Computed values

Task: estimate the N12-SX result for PbGeO4 (space group Pnc2, orthorhombic).
Answer: calculated band gap 1.81 eV

Q: What does HSE give for Ga3AlAsBi3 (space group Pmm2, orthorhombic) (in the Ga3AlAsSb3 lattice)?
A: The calculated band gap is 0.00 eV.

Task: estimate the DD-r²SCANH result for LaYO3 (lanthanum yttrium oxide) (space group P-3m1, trigonal) (+2% axial strain in the [0001] direction).
Answer: calculated band gap 6.33 eV

Q: What does HSE give for CdHg2ZnS4 (space group Cm, monoclinic) (-1.5% axial strain in the [100] direction)?
A: The calculated band gap is 1.35 eV.